| Compound | Space group | Case | lab value | Functional | Remark | Result |
|---|---|---|---|---|---|---|
| Mg6S2Se3Te | P3m1, trigonal | neutral Se vacancy defect (site 3 of 3), 48-atom supercell, elemental reference states | - | LAK | doubtful: it includes the strain energy of another functional's geometry | formation enthalpy 4.56 eV |
| CaPd5 | P6/mmm, hexagonal | - | - | r2SCAN meta-GGA | - | density of states within about 0.4 eV of the Fermi energy 0.778 states/eV per atom |
| Hf3S2Se2Te2 | C2/m | sheet, 1 layer | - | PET-OMAD-S (machine-learned potential) | doubtful: it includes the strain energy of another functional's geometry | formation enthalpy -1.23 eV atom⁻¹ |
| HfZrSn2N4Cl4 | - | sheet | - | LAK | doubtful | ionisation energy 7.40 eV |
| magnesium telluride (MgTe) | P63mc, hexagonal | (10-10) surface plane, d_slab = 7.9 Å | - | PBE+D3 | doubtful: it includes the strain energy of another functional's geometry | surface formation energy 0.54 J/m² |
| BiSbTe3 | - | neutral Bi-on-Sb antisite in a sheet, 20-atom simulation cell | - | HSE06@PBE | - | electron affinity 4.22 eV |
| theta-Al2Cu | - | - | formation enthalpy = -40.2 kJ/mol (θ) | DFT (PBEsol) | doubtful: it includes the strain energy of another functional's geometry | formation enthalpy -0.14 eV atom⁻¹ |
| ferroelectric orthorhombic hafnium oxide(100) surface | - | d_slab = 7.8 Å | HfO2 (phase not stated): electron affinity = 2.7 eV | HSE06@PBE | - | electron affinity 2.63 eV |
| ZrPtSe3Te | P3m1 | neutral Pt vacancy, 24-atom cell | - | optB88-vdW | - | density of states within about 0.4 eV of the Fermi energy 0.307 states/eV per atom |
| ZrSnS2Se2 | Pm, monoclinic | - | - | r2SCAN meta-GGA | doubtful: it includes the strain energy of another functional's geometry | formation enthalpy -1.03 eV atom⁻¹ |
| Ga5PAs4(11-20) surface | R3m, rhombohedral | d_slab = 7.9 Å | - | DFT (PBEsol) | - | nearest-neighbor distance averaged over all atoms 2.406 Å; slab thickness between the outermost nuclei 6.582 Å; minimum interatomic distance 2.324 Å |
| cuprite (cuprous oxide) | - | - | band gap = 2.1 eV (298 K) | DFT (PBE) | - | theoretical band gap 0.56 eV |
| Be3La2As3P | Amm2, orthorhombic | - | - | DFT (PBE) | - | average distance from As to its 2 nearest neighbors 2.226 Å |
| PdSbTe | P213, cubic | - | PdSbTe (cobaltite type): band gap = 0 eV (a metal, no gap) | r2SCAN meta-GGA | - | theoretical band gap 0.00 eV |
| CaPd2As2 | I4/mmm, tetragonal | neutral As-on-Pd antisite, 25-atom supercell, elemental reference states | - | MS2 | doubtful: it includes the strain energy of another functional's geometry | formation enthalpy 2.00 eV |
| iron (Fe) | - | (001)-cut slab, ≈14 Å thick, Fe → Cu substitution at the outermost Fe sites | - | DFT (PBE) | doubtful | magnetic moment 0.58 μB per atom |
| Ga3B2As5 | Cm | neutral B interstitial, 30-atom cell, from the pure elements | - | r2SCAN+D3(BJ) | doubtful: it includes the strain energy of another functional's geometry | formation enthalpy 2.74 eV |
| Ga3As2PO12 | C2 | - | - | DFT (PBEsol) | - | theoretical band gap 3.49 eV |
| AlAs | - | (001) film, about 8 Å thick, with In for the outermost Al | - | DFT-LDA | - | density of states within about 0.2 eV of the Fermi energy 0.427 states/eV per atom |
| ramsdellite manganese dioxide(001) surface | - | d_slab = 4.6 Å | - | PW91 | not the ground state | ionisation energy 6.39 eV |
| lithium arsenide (Li3As) | P6/mmm, hexagonal | neutral Li vacancy defect (6-fold site), 32-atom simulation cell | - | PBE0 | - | theoretical E_gap (HOMO-LUMO) 0.000 eV |
| SiGe | P-3m1, trigonal | Ga replacing Si (next to 4 Si), doped at 1 in 16, biaxially strained by -1.2% in the (0001) plane | - | DFT (PBEsol) | - | lattice parameter a 3.869 Å; c 13.03 Å; relative change in volume per atom 0.543 % |
| Mg2ZrO4 | Imma, orthorhombic | neutral Zr vacancy defect, 28-atom supercell, elemental reference states | - | DFT (PBEsol) | - | formation enthalpy 15.87 eV |
| Ba4TiSn3O12 | Im-3m | - | - | DFT (PBE) | - | ε∞ (isotropic average) 5.117; long-wavelength refractive index n∞ averaged over polarisation directions 2.262; optical birefringence (extraordinary minus ordinary) 0.000 |